formula; system; theory; remark; activation energy of the defect diffusion coefficient, charge +1, 100–400 °C [eV]; log10 of the diffusion pre-exponential factor D_0 in cm²/s, charge state +1, 100 to 400 °C
H at an interstitial site in amorphous InGaZnO4 formed by cooling at 3 K/ps; 168-atom supercell, sample 6; DD-PBE0 + transition-state theory with r2SCAN prefactors; "a learned potential made the glass; the activation energy is too high, to judge by measurements"; 1.33; -1.6